DFT results

tetragonal tantalum molybdenum carbide (Ta3Mo3C4) [P4mm] by PET-OMat-S (machine-learned potential) -> K0 272 GPa
monoclinic CLa4Se3(010) slab [P2/c], 8.4 Å film by BLYP -> workfunction 2.30 eV
Hf2Zr3C5 [C2/m] by r²SCAN -> minimum distance between any two atoms 2.324 Å
PuO2 [Fm-3m], N substituting for O, 1 in 16 by HSE06 (remark: doubtful) -> spin polarisation in the vicinity of the Fermi level 100 %
monoclinic Hg4Mg2S2Se3Te [Cm] by PBEsol -> calculated band gap Eg 0.00 eV
tetragonal Hf-Nb-Zn compound HfNbZn2 [P4/mmm], neutral vacancy on the hafnium sublattice, 32-atom cell, from the pure elements by mBEEF (remark: doubtful: it includes the strain energy of another functional's geometry) -> formation energy 2.73 eV
monoclinic Al4As3Ga2P3 [Pm], tin at the arsenic position (site 3 of 3), 1 in 6 by LDA -> calculated highest occupied to lowest unoccupied eigenvalue gap 0.000 eV
La2S2Po [P-3m1] by PBEsol -> static εr 16.1